Simulation summary

RPA@r2SCAN predicts that Li2TaO3 (Immm) has a heat of formation of -2.55 eV per atom.
DFT-r2SCAN gives CrAgCuO$_4$ (I$\bar{4}$) a heat of formation of -1.18 eV per atom.
SevenNet-0 (machine-learned potential) predicts that Hf$_3$Si$_4$C$_7$ (R3m) has a heat of formation of -0.19 eV per atom.
DFT-r2SCAN gives Rh$_4$MnNb$_5$ (P4/mmm) a heat of formation of -0.32 eV per atom.